Compound	Space group	Method	Highest vibration at the zone centre, without the longitudinal shift [cm⁻¹]	Strongest Raman line between 150 and 450 cm⁻¹ [cm⁻¹]	Scattering efficiency of the strongest Raman line between 150 and 450 cm⁻¹ [10⁻⁹ per cm and steradian]	Scattering efficiency of all the Raman lines between 150 and 450 cm⁻¹, longitudinal ones aside [10⁻⁹ per cm and steradian]	Share of the strongest Raman line between 150 and 450 cm⁻¹ in the area of all above 50 cm⁻¹, longitudinal ones aside [%]
SnCl₃	C2	r2SCAN+rVV10	301	278	3692.5	8444.8	28
bismuth tellurochloride	P6₃mc	r2SCAN+rVV10	196	153	3554.8	4269.1	30